First-principles data

compound; space group; system; method; remark; result
Sc2Bi2Sb2Te9; Cm; -; optB88-vdW; doubtful: it includes the strain energy of another functional's geometry; E_form -0.54 eV atom⁻¹
cadmium mercury magnesium telluride (Cd2HgMgTe4); Cm; -; HSE; -; "calculated minimum direct band gap 1.326 eV; harmonic mean of the directional hole effective masses 0.230 m₀"
SrCaNI; R-3m; -; GGA-PBEsol; -; CBM effective mass 0.50 m₀
lutetium indium chloride (LuInCl6); C2/c; -; rev-vdW-DF2; -; average distance from the Lu site to its 6 nearest neighbors 2.591 Å
Sr2CdGeN; P21/m; ε_biax = -3% in the (001) plane, all other strains zero; GGA-PBEsol; doubtful; E(ε) − E(0) 17.74 meV/atom
InGaBi2; Pmm2; -; OFR2; -; E_form 0.09 eV atom⁻¹
intermetallic LaYMgAl; P4mm; -; GGA-PBEsol; -; E_form -0.25 eV atom⁻¹
C18H10Cl2O2S2; P-1; -; r²SCAN+rVV10; doubtful; CBM effective mass 5.36 m₀
cobalt silicide (CoSi); C2/m; -; HSE12; -; mean density of states in a window of roughly ±0.2 eV centred on E_F 0.250 states/eV per atom
Ga2Al4P3Sb3; P-4m2; P-4m2 site ordering, fraction of unlike pairs = 44%; PBE0-1/3; doubtful: it includes the strain energy of another functional's geometry; total energy minus that of the P-4m2 configuration in which 22% of pairs are unlike 0.523 meV/atom
intermetallic BaAu2AlGa; Pmm2; +1.2% shear deformation between [010] and [001]; r²SCAN; -; "mean nearest-neighbour (NN) spacing 2.811 Å; d_min(Au–first shell) 2.618 Å; longest center-to-vertex distance in the Au coordination polyhedron 2.711 Å"
AgHgAl2O4; P-6m2; -; MACE-MPA-0 (machine-learned potential); without LO-TO splitting; highest optical phonon frequency at Γ 639 cm^-1
MgZnSSe; P2/m; at 9 GPa; PBEsol+D3(BJ)-ATM; -; mean density of states in a window of roughly ±0.2 eV centred on E_F 0.165 states/eV per atom
intermetallic PdNiSn; P-62m; -; MACE-MPA-0 (machine-learned potential); -; "modulus of rigidity (Hill average) 37.41 GPa; VRH-averaged elastic modulus E 103.0 GPa; elastic stiffness constant C11 201.5 GPa; elastic stiffness constant C12 125.7 GPa; elastic stiffness constant C13 124.3 GPa; elastic stiffness constant C33 141.1 GPa"
intermetallic YLuBi2; P4/mmm; -; LDA (VWN); -; mean density of states in a window of roughly ±0.2 eV centred on E_F 0.140 states/eV per atom
intermetallic Co4Zn3Sn; I4/mmm; -; HSE; -; calculated band gap E_g 0.00 eV
sodium strontium tin selenide (Na2SrSnSe4); I-42m; -; PET-MAD-S 1.6 (machine-learned potential); -; frequency of the lowest Γ-point optical mode (negative values denote imaginary frequencies) 32.64 cm^-1
yttrium osmium nickel germanide (Y2OsNiGe4); Amm2; -; r²SCAN; -; B_0 111 GPa
Sn5Si4C3; Pm; -; GGA-PBEsol; -; E_form 0.49 eV atom⁻¹
Ag7Al; Fmmm; -; r²SCAN+SOC; -; cell volume per atom 17.0 Å³/atom
intermetallic Ni2In3; P-3m1; -; HSE; -; mean density of states in a window of roughly ±0.2 eV centred on E_F 0.262 states/eV per atom
TaWMoN3; R3; -; MACE-MPA-0 (machine-learned potential); -; E_form -0.53 eV atom⁻¹
platinum sulfide (Pt4S); P-421c; at 5 GPa; rMS-RPBEl; -; cell volume per atom 14.6 Å³/atom
intermetallic TaFeGa5; P4/mmm; under biaxial strain of -0.75% in the (001) plane; r²SCAN; -; calculated band gap E_g 0.00 eV